Calculations on the etch step (*O)2HfF2 + H2O(g) → (*O)HfF2(OH) + *OH (H2O breaking the Hf-O back bond; once the site has reacted with 1 HF; Hf in place of the reacting Si atom; the site also has a dative bond to *OH) on (101)-oriented α-cristobalite SiO<sub>2</sub> with 4.9 single surface silanol groups per square nanometer (A<sub>cell</sub> = 1.63 nm²) with HSE06-D3(BJ)//r²SCAN+rVV10 (remark: not checked against measurements; other bonds change too) yield an energy of reaction from isolated reactants to product at the most favorable site sampled of -0.16 eV. With HSE06 on r²SCAN geometries, we obtain for an In atom (neighbours O at 2.06, 2.06, 2.21, 2.23 and 2.23 Å; nearest metal Zn at 3.14 Å; 5.02 Å from the defect) at an O vacancy (charge +1; the missing O was bonded to 2 Ga and 1 Zn; nearest metals Ga at 1.6 Å, Ga at 1.8 Å, Zn at 2.0 Å, Zn at 3.1 Å and Ga at 3.7 Å) in amorphous InGaZnO4 of low density (5.24 g/cm³) (remark: a learned potential made the glass; this form is never the stable one in HSE06) a site-projected s spin magnetisation (PAW sphere) of 0.001 electrons, a p spin population ρ<sub>p</sub> inside the atom's PAW sphere of 0.001 electrons and a spin-up minus spin-down d occupation in the atom's PAW sphere of 0.001 electrons. With HSE06 + Boltzmann transport with a constant mean free path, we obtain for Al<sub>4</sub>CoLa (Pmma) (structure optimized with r2SCAN, axes chosen so that a > c > b) (remark: the same calculation in r2SCAN missed its lab check; a component's sign depends on the scattering that is assumed) a low-field Hall coefficient R<sub>0</sub> for H ∥ a at T = 295 K of -12.0 ×10⁻¹⁰ m³/C, an ordinary Hall coefficient R<sub>0</sub> at 295 K in a weak field parallel to b (negative for electron-like carriers) of -0.729 ×10⁻¹⁰ m³/C, a R<sub>H</sub> (ordinary, B → 0, B ∥ c, T = 295 K, negative if electron-like) of -69.9 ×10⁻¹⁰ m³/C and a direction-averaged initial slope dρ_H/dB of the ordinary Hall resistivity at 295 K (negative if electron-like) of -27.5 ×10⁻¹⁰ m³/C. Calculations on the gas-phase reaction Mo(N(CH3)2)4 + cyclo[CH2SiH2CH2SiH2] → Mo(CH2SiH2CH2SiH2N(CH3)2)(N(CH3)2)3 (second reactant: a molecular model of a carbosilane ring of two Si; surface modeled: a low-k organosilicate) with ωB97M-V//ωB97X-D3(BJ) (remark: not checked against measurements; another of the model's groups binds in the highest saddle, which may lie too low) yield an activation enthalpy ΔH‡ at 298 K for the singlet pathway from isolated reactants of 47.5 kJ mol⁻¹. Calculations on Ce-substituted Pca2₁ ZrO<sub>2</sub>, 12.5% of cation sites ((111) epitaxial film, +2% biaxial strain, alloy modeled by one Zr<sub>28</sub>Ce<sub>4</sub>O<sub>64</sub> SQS) with r2SCAN (remark: not checked against measurements) yield a theoretical band gap (counting any defect levels) of 2.21 eV. With PBEsol on r²SCAN geometries, we obtain for vacancy-mediated migration of Na in scandium trialuminide (Pm-3m) (replacing aluminum, paired with a vacancy on the Al sublattice, rich limits from elemental solids or vacancy formation energy falling to zero, secondary compounds ignored) (remark: the same calculation in r2SCAN missed its lab check; diffusion in real samples may be far faster) a Q with thermal equilibrium vacancies (Al-rich limit) of 2.56 eV and a Q with thermal equilibrium vacancies (Sc-rich limit) of 1.93 eV. Calculations on Mg on Si's site in zinc-blende GeSi (F-43m) (with the pure elements as reservoirs) with HSE06 (remark: not checked against measurements) yield a formation energy ΔE<sub>f</sub> with the Fermi level at the center of the bandgap of 1.84 eV, an equilibrium charge state for a mid-gap Fermi level of -1 e, a ΔE<sub>f</sub>(q = 0) with the Fermi energy at the VBM of 1.95 eV, a ΔE<sub>f</sub>(q = -1) with the Fermi energy at the VBM of 2.39 eV and a ΔE<sub>f</sub>(q = -2) with the Fermi energy at the VBM of 3.08 eV. Calculations on MoSi2 (I4/mmm) (C11b structure, under a constant hydrostatic pressure of 4 GPa, in tension along [001], other stresses relaxed, stress and strain counted from the hydrostatic state) with r2SCAN (remark: past the first instability in r2SCAN) yield a strain enthalpy at 12.5% tensile strain of 233.3 meV/atom, a strain enthalpy at 15% tensile strain of 310.0 meV/atom, a strain enthalpy at 17.5% tensile strain of 389.7 meV/atom, a strain enthalpy at 20% tensile strain of 470.2 meV/atom and a strain enthalpy at 22.5% tensile strain of 549.2 meV/atom. With transition-state theory on ωB97M(2)//PBE0-D3(BJ), we obtain for the gas-phase reaction Al(OiPr)3 + H2S → Al(OiPr)2(SH) + iPrOH (remark: not checked against measurements; the saddle lies below the separated products; the reactants first form a complex; the barrier from the reactants' complex may be much higher) a log10(k′/s⁻¹), with k′ the pseudo-first-order rate constant at 100 Pa co-reactant and 200 °C of 4.0, a log10(k′/s⁻¹), with k′ the pseudo-first-order rate constant at 100 Pa co-reactant and 300 °C of 3.7 and a log10(k′/s⁻¹), with k′ the pseudo-first-order rate constant at 100 Pa co-reactant and 400 °C of 3.6. With PBEsol, we obtain for the band of the N-H stretch of NH bonded to two Si (2 modes per cell) on amorphous Si<sub>3</sub>N<sub>4</sub> with surface NH<sub>2</sub> (4.3 nm⁻²) and NH (4.3 nm⁻²) (1.2 nm² per periodic cell) (remark: not checked against measurements; one small patch, and a learned potential made the glass) an integrated IR absorption intensity per cell, polarised along the surface normal of 5.6 km/mol. Calculations on antipolar orthorhombic (Pbca) ZrO2 with La on 18.8% of the cation sites and compensating vacancies on 4.69% of the O sites (stress-free, one quasi-random Zr26La6O61 cell) with r²SCAN+rVV10 yield a cell volume normalized per cation site of 35.67 Å3. Calculations on polar orthorhombic (Pca21) ZrO2 with Ge on 6.25% of the cation sites ((111) film at +2% biaxial strain, one quasi-random Zr30Ge2O64 cell, uniform polarization reversal with oxygen crossing the cation planes, through Pbcm) with r²SCAN+rVV10 (remark: this method missed its lab check; the polar phase is strongly distorted; real films switch at far lower fields) yield an intrinsic coercive field from the maximum slope of the switching path, forward of 19.3 MV/cm and a backward-switching intrinsic E<sub>c</sub>, from the steepest gradient of the energy–polarization path of 16.9 MV/cm. Calculations on wurtzite AlN with Si on 6.25% of the cation sites and compensating vacancies on 2.08% of the cation sites ((0001) film at 0% biaxial strain, one quasi-random Al44Si3N48 cell) with LDA (remark: not checked against measurements) yield a cell length a of 3.080 Å and a lattice constant c of 4.937 Å. With B3LYP-D4/C-PCM, we obtain for the fifth transition state in the aqueous cleavage of the Si-N bond of Si(NH2)2F-N(SiH3)2 (a cluster model of silicon nitride) by H3PO4 (3 further explicit waters, etchant at 1 mol/L, associative path; at this point: 2 H transfers) a Si–N distance to the leaving group of 1.892 Å and a magnitude of the unstable-mode frequency of 530 cm^-1. With r2SCAN, we obtain for tetragonal (P42/nmc) HfO2 with Ti on 18.8% of the cation sites (stress-free, one quasi-random Hf26Ti6O64 cell) (remark: the same calculation in r2SCAN+rVV10 missed its lab check; the tetragonal cell is distorted, and is tetragonal only on average) an energy difference from the polar Pca2_1 phase, E − E(Pca2_1) of 17.6 meV per formula unit. With ωB97M-V//PBE0-D3(BJ), we obtain for the gas-phase reaction SiH2Me2 → SiHMe + CH4 a molar enthalpy of reaction, Δ_rH_m, at 298 K of 218.8 kJ mol⁻¹, a Gibbs free energy change of the reaction at 298 K and 1 bar of 174 kJ mol⁻¹, a Gibbs free energy change of the reaction at 500 K and 1 bar of 144 kJ mol⁻¹ and a Gibbs free energy change of the reaction at 700 K and 1 bar of 115 kJ mol⁻¹. With ωB97X-D3(BJ), we obtain for gaseous InFI (name: fluoroiodoindium) a distance between the indium and fluorine atoms of 1.962 Å, a distance between the indium and iodine atoms of 2.649 Å and a F-In-I bond angle of 119 deg. Calculations on the gas-phase dissociative ionization e⁻ + BEtCl2 → BCl2⁺ + C2H5 + 2 e⁻ with ωB97M-V//ωB97X-D3(BJ) (remark: not checked against measurements) yield a thermodynamic threshold (T = 0 K) of 11.67 eV. With ωB97X-D3(BJ), we obtain for gaseous Au(C2H4) (name: (ethylene)gold) a zero-point energy of 1.434 eV, a minimum harmonic frequency ω<sub>min</sub> of 119 cm^-1 and a highest harmonic frequency ω<sub>max</sub> of 3270 cm^-1. Calculations on an O vacancy (charge -1; spin moment 1 μB; 0.2 Å into the monoclinic HfO2 from the interface; nearest its centre are Si at 1.4 Å, O at 2.0 Å and Hf at 2.0 Å) in a stack of monoclinic HfO2(001) on amorphous SiO2 with PBEsol on HSE06 geometries (remark: atoms' shifts narrowly missed their lab check; one small model of the interface) yield an initial-state O 1s core-level shift (CLS) in binding energy due to the defect for a single atom at 2.8 Å from its centre (higher in value of 2 inequivalent sites there) of -0.61 eV, a defect-induced O 1s core-level binding-energy shift without final-state effects, for an individual atom 2.9 Å from the defect centre of -0.30 eV, an initial-state contribution to the defect-induced O 1s binding-energy shift ΔE<sub>B</sub>, averaged over 3 atoms at a distance of 3.2 Å from the defect center of -0.29 eV, a defect-induced O 1s core-level binding-energy shift without final-state effects, for an individual atom 3.3 Å from the defect centre of -0.29 eV, a defect-induced O 1s core-level binding-energy shift without final-state effects, for an individual atom 3.4 Å from the defect centre of -0.42 eV and an initial-state contribution to the defect-induced O 1s binding-energy shift ΔE<sub>B</sub>, averaged over 2 atoms at a distance of 3.6 Å from the defect center of -0.34 eV. Calculations on Tc on the Zr site (TcZr) in monoclinic zirconia (P2<sub>1</sub>/c) (lowest-energy configuration for each charge state) with r2SCAN (remark: the supercell may bias an open shell's anisotropy; not checked against measurements) yield a lowest eigenvalue of the elastic dipole tensor in charge state +1, with the Fermi level at the VBM (positive for lattice expansion) of -10.4 eV, a P<sub>2</sub> (principal elastic dipole components ordered P<sub>1</sub> ≤ P<sub>2</sub> ≤ P<sub>3</sub>, positive = expansive), q = +1, E<sub>F</sub> = E<sub>VBM</sub> of -7.9 eV and a maximum eigenvalue of the elastic dipole tensor P<sub>ij</sub> for q = +1 and E<sub>F</sub> = E<sub>VBM</sub> (positive = expansive) of -5.3 eV. Calculations on the reaction AlH2I* → AlHI* + H* on Mo(110) with rev-vdW-DF2 (remark: this method missed its lab check; a bond is so stretched that an adsorbate may be little more than its pieces) yield an E<sub>a</sub> from the adsorbed reactant of 0.06 eV. Calculations on the surface reaction Al(CH<sub>3</sub>)<sub>2</sub>* + TaBr<sub>5</sub>* ⟶ Al(CH<sub>3</sub>)<sub>2</sub>Br* + TaBr<sub>4</sub>* on the Al-terminated Al<sub>3</sub>Ta(110) slab with optB88-vdW//rev-vdW-DF2 (remark: this method puts whole depositions too far uphill) yield a reaction energy E<sub>rxn</sub>, non-interacting separate adsorbates of -1.50 eV. Calculations on a regular Si-Si bond near the interface of nitrided SiO2 on Si(001) (1.2 Å into the Si from interface 1, total charge 0, reaction: Si-Si + H2S → Si-SH + H-Si) with HSE06 + transition-state theory with a kT/h prefactor (remark: one path at one site in one model; not checked against measurements) yield a log10 of the ZPE-corrected forward rate constant in s⁻¹ at 125 °C of -12.4, a log10 of the ZPE-corrected forward rate constant in s⁻¹ at 400 °C of -1.8, a log10(k<sub>rev</sub>/s⁻¹) with zero-point energy correction at 125 °C of 0.1 and a log10(k<sub>rev</sub>/s⁻¹) with zero-point energy correction at 400 °C of 5.6. Calculations on a substitutional Rh atom (RhSi) in diamond cubic silicon (each chemical potential set to the energy per atom of the pure element) with rev-vdW-DF2 with HSE06 band edges (remark: not checked against measurements) yield a formation energy ΔE<sub>f</sub> with the Fermi level at the center of the bandgap of 0.62 eV and an equilibrium charge state for a mid-gap Fermi level of 1 e. With rev-vdW-DF2//r²SCAN+rVV10, we obtain for the reaction Zn* + 2 CH3COOH(g) → Zn vacancy holding 2 H + Zn(CH3COO)2(g) at a top Zn atom (originally bonded to 3 O) on bare wurtzite ZnO(10-10) (1.34 nm² cell) (remark: r2SCAN+rVV10 missed its lab check on which materials etch) an energy change of the overall reaction per etched atom of -0.40 eV. Calculations on [ReO<sub>3</sub>F(H<sub>2</sub>O)<sub>2</sub>](aq) (S = 0 state in a distorted octahedral environment) with B3LYP-D4/C-PCM with no outer waters yield a Re–F bond length of 1.957 Å, a shortest bond length from Re to oxo of 1.712 Å, a longest bond length from Re to oxo of 1.720 Å and a Re–OH2 bond length of 2.293 Å. Calculations on an F atom (bonded to Si of the surface; one of 2 alike) of reacted F2 (split into 2 × F (on Si)) on bare NiSi(010), in the setting Pnma, whose b is the shortest axis (coverage 0.89 per nm²) with r²SCAN on r²SCAN+rVV10 geometries (remark: the thin slab distorts; the surface is metastable, as it has a lower form; other products may be lower) yield a F Bader charge (ground state) of -0.86 e, a net Bader charge of the core-ionized fluorine atom, core-hole charge included of -0.08 e and a Bader electron gain ΔN of the adsorbate in response to core ionization (overestimates the transferred charge) of 0.24. Calculations on Ge substituting for Au at the (111) coherent twin boundary in gold (Fm-3m) with PBEsol on r²SCAN geometries (remark: not checked against measurements) yield a segregation energy at the site closest to the fault plane (negative = bound) of -0.041 eV. With r²SCAN on r²SCAN+rVV10 geometries, we obtain for a Mo atom (in Cl4Mo; bonded to 4 Cl, and to 2 O of the surface) of the adsorbed product of the step O-H* + MoCl5 → O-MoCl4* + HCl on HfO<sub>2</sub>(-111) (monoclinic, hydroxylated, 2.3 terminal OH nm⁻² + 2.3 bridging OH nm⁻²) (areal coverage of 0.76 per square nanometer) (remark: the product may have lower forms) a Mo Bader charge (ground state) of 2.25 e, a net Bader charge of the core-ionized molybdenum atom, core-hole charge included of 1.98 e, a local spin magnetic moment on Mo in the ground state of 0.84 μB, a local spin moment of Mo in the presence of the core hole of 0.73 μB and a Bader electron gain ΔN of the adsorbate in response to core ionization (overestimates the transferred charge) of 0.59. Calculations on the aqueous half-reaction [Co(C2H4NO2)(H2O)4]²⁺ + e⁻ ⇌ [Co(C2H4NO2)(H2O)4]⁺ (ligand, in any protonation state: glycinate) with ωB97M-V/C-PCM//B3LYP-D4 with no outer waters and a literature proton hydration energy (remark: the same calculation in ωB97M-V/SMD missed its lab check) yield a standard potential E° vs. SHE of 2.22 V. Calculations on amorphous indium gallium oxide (In:Ga = 3:1 in atomic ratio) with interstitial hydrogen (electron chemical potential at the CBM, ½H<sub>2</sub> as the reservoir) with HSE06 (remark: a learned potential made the glass; not checked against measurements; some of its traps are shallow in r2SCAN, and may ionise in a larger cell) yield a standard deviation of the formation energy over sites, charge state -1 of 0.49 eV and a standard deviation of the formation energy over sites in charge state -1 (only hydride configurations counted for charge -1) of 0.34 eV.